ωB97M-V/SMD//B3LYP-D4 run on aqueous-phase HF2⁻ attack cleaving the B–O linkage of a BF2-OSi(OH)3 cluster representing borosilicate glass, plus 3 explicit H2O, etchant conc. 1 M, proceeding associatively (remark: this method missed its lab check) finished: ΔG(separated reactants → intermediate adduct) at 25 °C = -70.3 kJ/mol, ΔG(separated reactants → product complex) at 25 °C = -84.9 kJ/mol